Computed values

DD-r²SCAN run on monoclinic HfO2, Mo dopant on a Hf site (Mo_Hf), ground-state structure at each charge state q (remark: not checked against measurements) finished: acceptor ionization energy (0/-1) = 4.33 eV, linear pressure coefficient of ε(0/-1) − E_VBM = 42 meV/GPa, rate of change with pressure of EC − ET for the (0/-1) level = -34 meV/GPa